First-principles data

We ran r2SCAN on PtLa2Ge6 [Amm2] and found that its theoretical energy band gap is 0.00 eV.
When UFe2P2 [I4/mmm] (no spin) is calculated with r2SCAN, the theoretical energy band gap is 0.00 eV.
When MnRa2O4 [Fmm2] is calculated with HSE06, the theoretical energy band gap is 1.75 eV.
We ran HSE06 on BeNa2Si5O12 [C2] and found that its theoretical energy band gap is 7.24 eV.
We ran r2SCAN on Sr3Mg3W2O12 [Ia-3d] and found that its theoretical energy band gap is 3.92 eV.
We ran r2SCAN on Cu2Y2O5 [I41/amd] and found that its theoretical energy band gap is 0.88 eV.
We ran HSE06 on gallium(I) tetrachloroaluminate (GaAlCl4) [Pnna] and found that its theoretical energy band gap is 5.25 eV.
When lithium azide (LiN3) is calculated with HSE06, the theoretical energy band gap is 5.07 eV.
When Gd(SeO3)F [P21/m] is calculated with r2SCAN, the theoretical energy band gap is 4.38 eV.
We ran r2SCAN on Ir8Fe4Mn [Cm] and found that its theoretical energy band gap is 0.00 eV.
When K2NaNiF6 [I4/mmm] is calculated with r2SCAN, the theoretical energy band gap is 0.70 eV.
When LiNH3I [Cmc21] is calculated with HSE06, the theoretical energy band gap is 5.16 eV.
When NaMnF4 [C2/c] is calculated with r2SCAN+U+rVV10, the theoretical energy band gap is 2.93 eV.
We ran r2SCAN on RuAg2AsO6 [P1] and found that its theoretical energy band gap is 0.56 eV.
When Sr2Sn(OH)8 [P21/c] is calculated with an optimally tuned hybrid with spin-orbit coupling, the theoretical energy band gap is 7.67 eV.
When TiAgLaO4 [P4/nmm] is calculated with HSE06, the theoretical energy band gap is 3.06 eV.
We ran r2SCAN+rVV10 on Mn3CoTlO8 [R3m] and found that its theoretical energy band gap is 1.38 eV.
When AuAgS [Cmcm] is calculated with HSEsol, the theoretical energy band gap is 1.37 eV.
When VTiF6 [Fm-3m] is calculated with PBE0, the theoretical energy band gap is 2.53 eV.
When Mo4VGeB2 [I4/mcm] (no spin) is calculated with r2SCAN, the theoretical energy band gap is 0.00 eV.
We ran HSE06 on PdCoK2F6 [I4/m] and found that its theoretical energy band gap is 3.10 eV.
We ran r2SCAN on Na2MgC4 [P-4m2] and found that its theoretical energy band gap is 4.33 eV.
When ZnBa2N2 [I4/mmm] is calculated with DD-RSH-CAM with spin-orbit coupling, the theoretical energy band gap is 1.60 eV.
When AgI8Br [P1] is calculated with HSE06, the theoretical energy band gap is 1.53 eV.